DFT results

| crystal | space group | case | theory | result | lab value |
|---|---|---|---|---|---|
| MnO | #61 | transition: Néel | PBE+U linear response | Weiss constant θ from linear-response Jij -927 K; magnon band width W_mag (linear-response method) 67 meV; magnon velocity vm calculated by the linear-response method 19.0 km/s | MnO (fcc, Fm-3m): Curie-Weiss temperature = -610 K |
| Hf2Zr2Zn3 | P6/mmm | - | DFT (r2SCAN) | ρ_calc 9.42 g/cm^3; ΔE vs. competing phases 46 meV per atom; cohesive energy of the solid 4.30 eV per atom; D(EF) 0.97 per eV per atom | - |
| TlNO3 | #62 | - | r2SCAN+rVV10 | magnetization M 0.00 Bohr magnetons per atom | - |
| OsMoCl8 | #3 | - | r2SCAN+U | ρ_calc 3.62 g/cm^3 | - |
| Fr3CrO4F | I4/mcm | - | DFT (r2SCAN) | V/N 23.4 Å^3/atom | - |
| Mn2TiO5 | #9 | - | r2SCAN+U | ρ_calc 4.69 g/cm^3 | - |
| K2NaGaP2 | #72 | - | DFT (PBE) | calculated direct gap Eg^dir 1.31 eV | - |
| Gd4Ir3 | #220 | - | DFT (PBE) | ΔEf -0.70 eV per atom | - |